When an O atom (bonded to 1 In and 3 Zn; 2.50 Å from the defect) at interstitial H (charge -1; as H on metal; nearest metals Zn at 1.6 Å, Zn at 1.7 Å, Zn at 2.6 Å, Zn at 2.6 Å and Zn at 2.8 Å) in In-Zn-O in the amorphous phase (In:Zn at. ratio 1:3) is calculated with DFT-r2SCAN (remark: such values missed their lab check; a learned potential made the glass; usually not the lowest form at this charge; includes a lasting rearrangement of the glass), the quadrupole coupling C_Q of ¹⁷O is -2.67 MHz and the field-gradient asymmetry η is 0.43.
We ran DFT-r2SCAN on an O atom (bonded to 2 Ga and 1 Zn; 3.51 Å from the defect) at interstitial H (charge -1; as H on metal; nearest metals In at 1.9 Å, In at 2.0 Å, Zn at 2.2 Å, Ga at 3.2 Å and Zn at 3.3 Å) in amorphous InGaZnO4 of low density (5.53 g/cm³) (remark: such values missed their lab check; a learned potential made the glass; usually not the lowest form at this charge) and found that its quadrupole coupling C_Q of ¹⁷O is 5.36 MHz and its field-gradient asymmetry η is 0.69.